Calculated properties

Compound	Case	Method	Remark	Result
gaseous HfCl3(dmp)	name: trichloro(3-dimethylaminopropyl)hafnium	binary-encounter-Bethe (BEB) theory on G0W0 levels//ωB97X-D3(BJ)	not checked against measurements	⟨σ_ion v⟩ for Maxwellian electrons at kT_e = 2 eV 6.7e-16 m³/s; ⟨σ_ion v⟩ for Maxwellian electrons at kT_e = 3 eV 6e-15 m³/s; ⟨σ_ion v⟩ for Maxwellian electrons at kT_e = 5 eV 4.2e-14 m³/s; ⟨σ_ion v⟩ for Maxwellian electrons at kT_e = 10 eV 2.2e-13 m³/s
gaseous SnH2(OH)2	name: dihydridodihydroxotin	binary-encounter-Bethe (BEB) theory on G0W0 levels//ωB97X-D3(BJ)	not checked against measurements	⟨σ_ion v⟩ for Maxwellian electrons at kT_e = 2 eV 1.3e-16 m³/s; ⟨σ_ion v⟩ for Maxwellian electrons at kT_e = 3 eV 1.3e-15 m³/s; ⟨σ_ion v⟩ for Maxwellian electrons at kT_e = 5 eV 9.7e-15 m³/s; ⟨σ_ion v⟩ for Maxwellian electrons at kT_e = 10 eV 5.5e-14 m³/s
gaseous SiH2Me	name: dihydrido(methyl)silicon	binary-encounter-Bethe (BEB) theory on G0W0 levels//ωB97X-D3(BJ)	not checked against measurements	⟨σ_ion v⟩ for Maxwellian electrons at kT_e = 2 eV 3.4e-16 m³/s; ⟨σ_ion v⟩ for Maxwellian electrons at kT_e = 3 eV 2.3e-15 m³/s; ⟨σ_ion v⟩ for Maxwellian electrons at kT_e = 5 eV 1.3e-14 m³/s; ⟨σ_ion v⟩ for Maxwellian electrons at kT_e = 10 eV 6.2e-14 m³/s
gaseous SnCp	name: (cyclopentadienyl)tin	binary-encounter-Bethe (BEB) theory on G0W0 levels//ωB97X-D3(BJ)	not checked against measurements	⟨σ_ion v⟩ for Maxwellian electrons at kT_e = 2 eV 2.4e-15 m³/s; ⟨σ_ion v⟩ for Maxwellian electrons at kT_e = 3 eV 1e-14 m³/s; ⟨σ_ion v⟩ for Maxwellian electrons at kT_e = 5 eV 4.3e-14 m³/s; ⟨σ_ion v⟩ for Maxwellian electrons at kT_e = 10 eV 1.6e-13 m³/s
gaseous Zr(SH)	name: (sulfanyl)zirconium	binary-encounter-Bethe (BEB) theory on Hartree-Fock orbitals with an ωB97M-V threshold	not checked against measurements; a ground state's spin is unsure	⟨σ_ion v⟩ for Maxwellian electrons at kT_e = 2 eV 2.6e-15 m³/s; ⟨σ_ion v⟩ for Maxwellian electrons at kT_e = 3 eV 1.1e-14 m³/s; ⟨σ_ion v⟩ for Maxwellian electrons at kT_e = 5 eV 4.2e-14 m³/s
gaseous Y(NH2)2	name: diamidoyttrium	binary-encounter-Bethe (BEB) theory on G0W0 levels//ωB97X-D3(BJ)	not checked against measurements	⟨σ_ion v⟩ for Maxwellian electrons at kT_e = 2 eV 2.7e-15 m³/s; ⟨σ_ion v⟩ for Maxwellian electrons at kT_e = 3 eV 1e-14 m³/s; ⟨σ_ion v⟩ for Maxwellian electrons at kT_e = 5 eV 3.7e-14 m³/s; ⟨σ_ion v⟩ for Maxwellian electrons at kT_e = 10 eV 1.2e-13 m³/s
gaseous Co(CO)(NO)(CNMe)	name: carbonyl(methyl isocyanide)(nitrosyl)cobalt	binary-encounter-Bethe (BEB) theory on Hartree-Fock orbitals with an ωB97M-V threshold	not checked against measurements; its ionization threshold is unsure; spin-contaminated	⟨σ_ion v⟩ for Maxwellian electrons at kT_e = 2 eV 6.6e-16 m³/s; ⟨σ_ion v⟩ for Maxwellian electrons at kT_e = 3 eV 3.4e-15 m³/s; ⟨σ_ion v⟩ for Maxwellian electrons at kT_e = 5 eV 1.7e-14 m³/s; ⟨σ_ion v⟩ for Maxwellian electrons at kT_e = 10 eV 8.3e-14 m³/s
gaseous ZnMe(CH2Ph)	name: (benzyl)(methyl)zinc	binary-encounter-Bethe (BEB) theory on G0W0 levels//ωB97X-D3(BJ)	not checked against measurements	⟨σ_ion v⟩ for Maxwellian electrons at kT_e = 2 eV 9.5e-16 m³/s; ⟨σ_ion v⟩ for Maxwellian electrons at kT_e = 3 eV 6.3e-15 m³/s; ⟨σ_ion v⟩ for Maxwellian electrons at kT_e = 5 eV 3.6e-14 m³/s; ⟨σ_ion v⟩ for Maxwellian electrons at kT_e = 10 eV 1.7e-13 m³/s
gaseous CoCp(CO)(NCMe)	name: (acetonitrile)(carbonyl)(cyclopentadienyl)cobalt	binary-encounter-Bethe (BEB) theory on Hartree-Fock orbitals with an ωB97M-V threshold	not checked against measurements; its ionization threshold is unsure; a ground state's spin is unsure	⟨σ_ion v⟩ for Maxwellian electrons at kT_e = 2 eV 1.8e-15 m³/s; ⟨σ_ion v⟩ for Maxwellian electrons at kT_e = 3 eV 7.9e-15 m³/s; ⟨σ_ion v⟩ for Maxwellian electrons at kT_e = 5 eV 3.5e-14 m³/s; ⟨σ_ion v⟩ for Maxwellian electrons at kT_e = 10 eV 1.6e-13 m³/s
gaseous WCl5(py)	name: pentachloro(pyridine)tungsten	binary-encounter-Bethe (BEB) theory on Hartree-Fock orbitals with an ωB97M-V threshold	not checked against measurements; its ionization threshold is unsure	⟨σ_ion v⟩ for Maxwellian electrons at kT_e = 2 eV 5.7e-16 m³/s; ⟨σ_ion v⟩ for Maxwellian electrons at kT_e = 3 eV 5.1e-15 m³/s; ⟨σ_ion v⟩ for Maxwellian electrons at kT_e = 5 eV 3.6e-14 m³/s; ⟨σ_ion v⟩ for Maxwellian electrons at kT_e = 10 eV 2e-13 m³/s
gaseous Co(NH2)2	name: diamidocobalt	binary-encounter-Bethe (BEB) theory on G0W0 levels//ωB97X-D3(BJ)	not checked against measurements	⟨σ_ion v⟩ for Maxwellian electrons at kT_e = 2 eV 4.4e-16 m³/s; ⟨σ_ion v⟩ for Maxwellian electrons at kT_e = 3 eV 2.9e-15 m³/s; ⟨σ_ion v⟩ for Maxwellian electrons at kT_e = 5 eV 1.6e-14 m³/s; ⟨σ_ion v⟩ for Maxwellian electrons at kT_e = 10 eV 7.3e-14 m³/s
gaseous AsOI	name: iodooxoarsenic	binary-encounter-Bethe (BEB) theory on G0W0 levels//ωB97X-D3(BJ)	not checked against measurements	⟨σ_ion v⟩ for Maxwellian electrons at kT_e = 2 eV 4.1e-16 m³/s; ⟨σ_ion v⟩ for Maxwellian electrons at kT_e = 3 eV 3.1e-15 m³/s; ⟨σ_ion v⟩ for Maxwellian electrons at kT_e = 5 eV 1.8e-14 m³/s; ⟨σ_ion v⟩ for Maxwellian electrons at kT_e = 10 eV 8.5e-14 m³/s
gaseous PCl2(OEt)	name: dichloro(ethoxy)phosphine	binary-encounter-Bethe (BEB) theory on G0W0 levels//ωB97X-D3(BJ)	not checked against measurements	⟨σ_ion v⟩ for Maxwellian electrons at kT_e = 2 eV 3.1e-16 m³/s; ⟨σ_ion v⟩ for Maxwellian electrons at kT_e = 3 eV 2.9e-15 m³/s; ⟨σ_ion v⟩ for Maxwellian electrons at kT_e = 5 eV 2.1e-14 m³/s; ⟨σ_ion v⟩ for Maxwellian electrons at kT_e = 10 eV 1.2e-13 m³/s